Calculated properties

Crystal	Case	Functional	Remark	Result
pristine (100) surface of TiN	reaction Mo(cht)(CO)3 → C10H7MoO3* + H* (by C-H scission, on the surface's metal atoms; Mo(cht)(CO)3 = tricarbonyl(cycloheptatriene)molybdenum) at a full inhibitor layer of ethanol (bound by EtOH → C2H5O* + ½ H2; 6.7 per nm²), less one molecule per cell,, supercell area of 1.78 nm²	r2SCAN+rVV10	-	d(C–H) of the reacting pair at the TS 1.92 Å; d(H–Ti) of the reacting pair at the TS 1.91 Å; d(C–Ti) of the reacting pair at the TS 3.65 Å
bare amorphous HfO2	reaction [C2H6N]* + Ru(tmm)(CO)3 → [C2H6N]Ru(tmm)(CO)2* + CO (Ru(tmm)(CO)3 = tricarbonyl(trimethylenemethane)ruthenium) at a full inhibitor layer of (dimethylamino)trimethylsilane (bound by SiMe3(NMe2) → SiC3H9* + C2H6N*; 0.8 per nm²), 1.19 nm² cell	optB88-vdW//r2SCAN+rVV10	not checked against measurements; an unconfirmed saddle; one patch of a glass that a learned potential made	ΔE$_{TS}$ (vs. separated reactants) 1.12 eV; E$_{a}$ from the adsorbed state 2.31 eV
amorphous SiO$_{2}$ with 4.1×10¹⁴ OH/cm²	dicarbonyl(methylcyclopentadienyl)(nitrosyl)molybdenum adsorbed on a full inhibitor layer of bis(dimethylamino)dimethylsilane (bound by SiMe2(NMe2)2 + H* → SiC4H12N* + C2H7N; 2.1 per nm²), supercell area of 1.45 nm²	transition-state theory on rev-vdW-DF2//r2SCAN+rVV10	not checked against measurements; one patch of a glass that a learned potential made; the slab has a lower form; with estimated vibrations	activation energy for molecular desorption from the Arrhenius equation at 250 °C 0.60 eV; log10[k$_{des}$,mol (s⁻¹)] at 150 °C 10.7; log10[k$_{des}$,mol (s⁻¹)] at 250 °C 12.1; log10[k$_{des}$,mol (s⁻¹)] at 350 °C 13.0
bare Cu(111)	reaction Ru(tmm)(CO)3 → Ru(CO)3* + tmm* (Ru(tmm)(CO)3 = tricarbonyl(trimethylenemethane)ruthenium) at a full inhibitor layer of isopropanol (bound by iPrOH → C3H7O* + ½ H2; 3.4 per nm²), less one molecule per cell,, 1.48 nm² cell, gas at 10 Pa	transition-state theory on r2SCAN+rVV10	not checked against measurements; from a constrained structure, not a true saddle; the inhibitors move aside, over an unknown barrier; the top may be a constrained point on the way into the layer; with estimated vibrations	activation energy for reaction out of the adsorbed state from the Arrhenius equation at 250 °C 0.32 eV; log10 of the first-order pre-exponential factor for reaction of the adsorbed species in s⁻¹ at 250 °C 12.6; log10[k(250 °C)/s⁻¹] for the adsorbed precursor state reacting 9.5; log10(k_−1/s⁻¹) for the reverse step at 250 °C 3.9; log₁₀ of the forward reaction rate per surface site (s⁻¹) at 250 °C, back reaction ignored -0.8